Task: estimate the TM result for the (1 1 0) face of TaV2Ru in F-43m (4.3 Å film) (remark: doubtful: it includes the strain energy of another functional's geometry).
Answer: surface formation energy 3.1 J m-2

Q: What does HISS give for the (1 0 0) face of ordered Sn0.5Ge3.5C in I-4m2 (7.4 Å film) (remark: doubtful: it includes the strain energy of another functional's geometry)?
A: The surface formation energy is 0.9 J m-2.

Task: estimate the PET-OMat-S (machine-learned potential) result for the (10-10) face of Sc4RuZnGa2 in R-3m (5.3 Å film).
Answer: surface formation energy 1.4 J m-2

Q: What does r2SCAN+SOC give for the (1 1 0) face of MgTi4Rh5 in P4/mmm (4.4 Å film) (remark: doubtful: it includes the strain energy of another functional's geometry)?
A: The surface formation energy is 1.7 J m-2.